Task: estimate the PBE result for Ni₉Al₃C (space group P4/mmm).
Answer: lattice constant a 3.707 angstrom, lattice parameter c 10.54 angstrom, mass per unit volume 7.125 g/cc, mean nearest-neighbor separation 2.238 angstrom, shortest Al nearest-neighbour distance 2.468 angstrom and distance from Al to its farthest first-shell neighbor 2.691 angstrom

Q: What does PBE give for TaNbW₂O₈ (space group Cmmm) (remark: doubtful: it includes the strain energy of another functional's geometry)?
A: The E_f is -2.22 eV/atom.

Task: estimate the PBE result for SrCaAsBr (space group P4/mmm).
Answer: mean atomic volume 30.1 Å³ per atom

Task: estimate the rSCAN result for C40 NbSi2 (space group P6422) (-3.6% biaxial strain in the (0001) plane).
Answer: DOS within ~0.2 eV of EF 0.418 states/eV per atom

Task: estimate the RPBE result for Li₂AgAl (space group Fm-3m) (with the lattice vectors of Li₂AgSn).
Answer: DOS within ~0.2 eV of EF 0.359 states/eV per atom and average Fermi velocity 9.685 10⁵ m/s

Q: What does SevenNet-0+D3(BJ) (machine-learned potential) give for Ge5SiN8 (space group F-43m)?
A: The lowest zone-center optical phonon frequency (negative if imaginary) is 139.9 cm-1.

Q: What does PBE give for ordered Sn₀.₁₂₅Ge₀.₈₇₅ (space group Pmm2)?
A: The lattice constant a is 4.151 angstrom, the b is 8.317 angstrom, the lattice parameter c is 5.873 angstrom, the mass per unit volume is 5.136 g/cc and the mean nearest-neighbor separation is 2.517 angstrom.

Q: What does MACE-MPA-0 (machine-learned potential) give for KLaHfSnO₆ (space group P4mm) (+1.2% biaxial strain parallel to (001))?
A: The mean atomic volume is 14.1 Å³ per atom.